First-principles data

vdW-DF predicts that Bi(Se) (site 3 of 3) in ZrSe3 (P2_1/m, No. 11) (8.33% Bi) has a calculated HOMO-LUMO gap of 0.000 eV.
PBEsol gives In3Ga4AlSb8 (Pm) a calculated HOMO-LUMO gap of 0.025 eV.
MS0 predicts that neutral Te(Se) (site 2 of 3) in CdHg4Se3Te2 (Cm, No. 8) (30-atom cell) has a calculated HOMO-LUMO gap of 0.000 eV.
HSE06 gives Si4GeSn3 (Amm2, No. 38) a calculated HOMO-LUMO gap of 0.079 eV.
HSE06 predicts that Sb substituting for Se in Y2CSe (P63/mmc) (1 in 8) has a calculated HOMO-LUMO gap of 0.000 eV.
BEEF-vdW gives enargite-type Cu3PSe4 a calculated HOMO-LUMO gap of 0.148 eV.
DD-r2SCANH gives P(O) (4-fold site) in Sr2SnO4 (Cmce, No. 64) (1 in 16) a calculated HOMO-LUMO gap of 2.499 eV, a net spin magnetization integrated over the cell of 1 μB and a highest spin moment of any atom of 0.495 μB.
HSE06 gives Pt substituting for Zn in Cu2ZnGeTe4 (I-4) (1 in 4) a calculated HOMO-LUMO gap of 0.000 eV.
PBEsol gives In6P3As2Sb (P1) a calculated HOMO-LUMO gap of 0.000 eV.
MS-PBEl predicts that Te substituting for Cu in stannite Cu2CdSnS4 (I-42m) (1 in 8) (remark: doubtful: the moment doesn't fit the electron count, so bands are partly filled on this k-mesh) has a calculated HOMO-LUMO gap of 0.000 eV.
PBEsol gives a neutral In-on-Ga antisite (site 1 of 4) in InGa4AlSb6 (Pm) (24-atom cell) a calculated HOMO-LUMO gap of 0.000 eV.
HSE12s gives Mn substituting for Fe in Na3FeF6 (P21/c) (1 in 4) a calculated HOMO-LUMO gap of 4.873 eV, a net spin magnetization integrated over the cell of 19 μB and a highest spin moment of any atom of 4.346 μB.
HSE06 gives neutral V(In) (next to 4 Se) in CuIn5S4Se4 (P-42m, No. 111) (28-atom cell) a calculated HOMO-LUMO gap of 0.589 eV, a net spin magnetization integrated over the cell of 3 μB and a highest spin moment of any atom of 0.547 μB.
HSE06 predicts that Pb3Sn2SSe4 (I4/mmm, No. 139) has a calculated HOMO-LUMO gap of 0.168 eV.
HSE06 predicts that neutral Th(Fe) in ThFe4P12 (Im-3, No. 204) (34-atom cell) has a calculated HOMO-LUMO gap of 0.168 eV.
TASK predicts that tetragonal Cu2CdGeSe4 has a calculated HOMO-LUMO gap of 0.565 eV.
HSE06 gives neutral O(i) in V3Zn2N (P4_132, No. 213) (24-atom cell) a calculated HOMO-LUMO gap of 0.019 eV.
LDA gives neutral Ga(Sb) (site 5 of 5) in Ga2Al5As2Sb5 (R3m, No. 160) (42-atom cell) a calculated HOMO-LUMO gap of 0.000 eV.
r2SCAN predicts that SrSi2-type BaSi2 has a calculated HOMO-LUMO gap of 0.177 eV.
r2SCAN0 gives C(S) (site 1 of 3) in AgCu2PS4 (Pmn2_1, No. 31) (1 in 16) a calculated HOMO-LUMO gap of 1.812 eV, a net spin magnetization integrated over the cell of 2 μB and a highest spin moment of any atom of 0.609 μB.
SOGGA gives O substituting for N (site 1 of 4) in Sc7AlN8 (Pmmm) (1 in 16) a calculated HOMO-LUMO gap of 0.000 eV.
LDA gives Te substituting for Cu (site 1 of 2) in kesterite Cu2ZnSnSe4 (I-4) (1 in 8) a calculated HOMO-LUMO gap of 0.000 eV.
SCAN+rVV10 predicts that a neutral Al vacancy (site 1 of 2) in Ga2Al4P3Sb3 (P-4m2) (24-atom cell) (remark: doubtful: the moment doesn't fit the electron count, so bands are partly filled on this k-mesh) has a calculated HOMO-LUMO gap of 0.000 eV.
HSE06 predicts that neutral As(Ga) (site 3 of 5) in Ga5AlAs3Sb3 (P3m1, No. 156) (48-atom cell) has a calculated HOMO-LUMO gap of 0.000 eV.